DFT results

[BEEF-vdW] Mg2CdMoO6 [R3]: net magnetization = 0.0 μB/atom
[r2SCAN meta-GGA] BaMo6S8 [R-3, no. 148]: net magnetization = 0.1 μB/atom
[r2SCAN+rVV10] CsGaSbBr7 [Pnma]: net magnetization = 0.0 μB/atom
[r2SCAN+rVV10] PbSbF5 [Imm2]: net magnetization = 0.0 μB/atom